gaseous Ru(vtms)(CO)4 (name: tetracarbonyl(vinyltrimethylsilane)ruthenium) was studied in ωB97M-V without VV10//ωB97X-D3(BJ), where its molecular dipole moment equals 0.94 D. Within rev-vdW-DF2, Ni/Si-terminated NiSi(010) with F in a subsurface interstitial position (cell axes with b < a < c, 1.7 F/nm², most stable site within the top 2.15 Å) (remark: this method missed its lab check on pure metals; metastable, as a structure with a displaced host atom lies lower) is found to have a F absorption energy relative to gas-phase HF − ½ H$_{2}$ (negative = exothermic) of 2.30 eV and a relative energy vs. surface F of 3.87 eV. Within DFT (PBEsol), (Nd, Ta) co-doped anatase TiO$_{2}$ (1 Nd_Ti + 1 Ta_Ti in 16 f.u.) (fully optimized lattice, most stable atomic arrangement found) (remark: the same calculation in r2SCAN+rVV10 missed its lab check; the rutile cell is partly reconstructed; the rutile cell can't hold a distortion that may lower it; these methods wrongly put other TiO2 phases below rutile) is found to have an E$_{rel}$ (rutile reference) of -53.1 meV per formula unit. Within HSE06 hybrid DFT, interstitial C near the a-Al$_{2}$O$_{3}$/a-InGaZn$_{4}$O$_{7}$ interface (0.1 Å into the amorphous Al2O3 from interface 2, bonded to 2 O + 1 Zn at charge +3, bonded to 1 Ga + 1 O + 1 Zn at charge 0) (remark: one site in one model; includes a wider rearrangement of the stack; the defect moves or rebonds away from this site; this method missed its lab check) is found to have an effective correlation energy U_eff at charge state +2 of 4.23 eV and an effective correlation energy U_eff at charge state +1 of -1.96 eV.